DFT results

With r²SCAN+rVV10, we obtain for As2CsIn3Te2 (space group I-4m2, tetragonal) a volume of 33.6 Å³/atom.
Calculations on InNaPo2 (space group I-42d, tetragonal) with PBE yield a volume of 43.2 Å³/atom.
Calculations on ordered Na0.8Li0.2F (space group I4/mmm, tetragonal) with r2SCAN yield a volume of 11.4 Å³/atom.
With r²SCAN+U, we obtain for CrLiMo2O8 (space group C2/m, monoclinic) a volume of 12.8 Å³/atom.